Calculated properties

r²SCAN+rVV10 run on ZrSnS4 (space group #31) finished: V/N = 23.3 Å^3/atom
DFT-PBEsol run on Mg3Sc4Hf (space group #123) finished: V/N = 22.7 Å^3/atom
DFT (LDA) run on TiAl3 (space group #194), neutral helium interstitial, 48-atom cell, Al-rich (remark: doubtful: it includes the strain energy of another functional's geometry) finished: ΔEf = 2.75 eV
HSE12 run on NaNiO2 (space group #59), (1 0 0) slab, 5.6 Å film finished: computed Eg = 2.27 eV
rev-vdW-DF2 run on Co3Se4 (space group #12) (remark: doubtful: it includes the strain energy of another functional's geometry) finished: enthalpy of formation = -0.28 eV per atom; vs measured: Co0.75Se (alloy, γ): formation enthalpy -71.4 kJ/mol, or -0.423 eV/atom (873 K result recalculated to 298 K with estimated heat capacity, isopiestic vapour pressure)
DFT-HSE06 run on Co2PdNi3 (space group #12) finished: density of electronic states g(E) within roughly 0.2 eV on either side of the Fermi level = 0.272 states/eV per atom, DOS spin polarization near EF = -24.38 %, maximum local spin moment = 2.125 μ_B
r²SCAN+SOC run on Ca2Pt3InGa4 (space group #21), zinc-on-gallium substitution (site 1 of 3), 1 in 12 (remark: doubtful: it includes the strain energy of another functional's geometry) finished: energy of substitution = 0.39 eV
DFT (LDA) run on HfRhSi, (100) film, about 13 Å thick, with Nb for the outermost Hf finished: computed Eg = 0.00 eV